{"compound": "C2H5N2Cl", "space_group": "Cmc21", "method": "r2SCAN+rVV10", "hole effective mass along the c axis [m0]": 2.9, "a-axis hole mass mh,a [m0]": 20}
{"compound": "Sr2YFe2AlO7", "space_group": "Ima2", "method": "r2SCAN+U", "hole eff. mass (b direction) [m0]": 3.4, "hole effective mass along the c axis [m0]": 3.8, "a-axis hole mass mh,a [m0]": 10}
{"compound": "Ti2Ni2GaBi", "space_group": "I-42d", "method": "DFT (r2SCAN)", "hole effective mass in the ab plane [m0]": 1.4, "hole effective mass along the c axis [m0]": 1.3}
{"compound": "rubidium orthosilicate", "space_group": "C2/c", "method": "DFT (r2SCAN)", "effective hole mass along a direction tilted 6° from the normal to the b–c plane [m0]": 3.1, "effective hole mass along a direction tilted 6° from the c axis [m0]": 28}
{"compound": "MgAlIO6", "space_group": "P-31c", "method": "DFT (r2SCAN)", "hole effective mass in the ab plane [m0]": 14, "hole effective mass along the c axis [m0]": 3.8}
{"compound": "NpCl3F", "space_group": "C2/m", "method": "r2SCAN+rVV10", "hole eff. mass (b direction) [m0]": 2.8, "hole band mass in a direction inclined at 4° to [100] [m0]": 14, "hole effective mass mh* at 4° from the (001) normal [m0]": 36}
{"compound": "RaIr2O6", "space_group": "P-31m", "method": "DFT (r2SCAN)", "hole effective mass in the ab plane [m0]": 8.3, "hole effective mass along the c axis [m0]": 2.7}
{"compound": "SrBiO(BO3)", "space_group": "P21/c", "method": "DFT (r2SCAN)", "effective hole mass along a direction tilted 11° from the c axis [m0]": 0.96, "effective hole mass along a direction tilted 11° from the normal to the b–c plane [m0]": 6.8, "hole eff. mass (b direction) [m0]": 8.3}
{"compound": "LiSrIBr2", "space_group": "P21/m", "method": "r2SCAN+rVV10", "hole eff. mass (b direction) [m0]": 5.2, "hole effective mass mh* at 10° from the (001) normal [m0]": 11, "hole band mass in a direction inclined at 10° to [100] [m0]": 19}
{"compound": "AcSbO2Se", "space_group": "Cmcm", "method": "DFT (r2SCAN)", "a-axis hole mass mh,a [m0]": 0.82, "hole effective mass along the c axis [m0]": 0.89, "hole eff. mass (b direction) [m0]": 3.5}
{"compound": "Sr4P2IBr", "space_group": "R-3m", "method": "r2SCAN+rVV10", "hole effective mass in the ab plane [m0]": 2.7, "hole effective mass along the c axis [m0]": 4.9}
{"compound": "palladium acetate", "space_group": "P21/m", "method": "r2SCAN+rVV10", "hole eff. mass (b direction) [m0]": 0.36}
{"compound": "Na4FeU3N8", "space_group": "C2/m", "method": "DFT (r2SCAN)", "hole eff. mass (b direction) [m0]": 3.1, "effective hole mass along a direction tilted 3° from the c axis [m0]": 11}
{"compound": "Al19CrO30", "space_group": "P1", "method": "r2SCAN+U", "effective hole mass along a direction tilted 2° from the normal to the b–c plane [m0]": 8.7, "hole eff. mass (b direction) [m0]": 19}
{"compound": "TlCaLaCl6", "space_group": "P-31c", "method": "r2SCAN+rVV10", "hole effective mass in the ab plane [m0]": 1.0, "hole effective mass along the c axis [m0]": 0.99}
{"compound": "YI2Cl", "space_group": "C2/m", "method": "r2SCAN+rVV10", "effective mass of holes at an angle of 3° to [101] [m0]": 0.61, "hole eff. mass (b direction) [m0]": 2.1, "effective mass of holes at an angle of 4° to [10−1] [m0]": 2.3}